Simulation summary

At the PBEsol on r2SCAN+rVV10 geometries level, a free-standing (011) slab of polar orthorhombic (Pca21) ZrO$_2$ with 8 cation layers (polar axis along c, 3 O per surface replaced by 2 F each, per 38 Å² cell) (remark: not checked against measurements; includes the effect of the field from its faces' net charge; rough, as the bare film leaves this phase) shows a surface reaction energy for HF on the bare film, per O swapped for 2 F with H$_2$O eliminated (negative if downhill) of -1.411 eV.

At the HSE06 on r2SCAN+rVV10 geometries level, a free-standing (001) film of 8 cation layers cut from polar orthorhombic (Pca21) HfO2 (polar axis c, with 1 × (OH⁻ added on the positive face and H⁺ added on the negative face) per 26 Å² cell) (remark: not checked against measurements; rough, as the bare film leaves this phase) shows an E(products) − E(reactants) per pair of charges put on the faces when the bare slab takes up H$_2$O of -0.063 eV.

According to LDA on r2SCAN+rVV10 geometries, a free-standing (001) slab of polar orthorhombic (Pca21) Hf$_{0.5}$Zr$_{0.5}$O$_2$ with 6 cation layers (polar axis along c, alternating Hf/Zr layers, uptake of 4 H$_2$O per 26 Å² on each face, face polarity labels taken from the as-cut slab) (remark: the same calculation in r2SCAN+rVV10 missed its lab check; the film left that phase as it relaxed, and what it became depends on the search; rough, as the bare film leaves this phase) has a ΔE per adsorbed H$_2$O with respect to the clean film (negative when adsorption is favored) of -1.516 eV.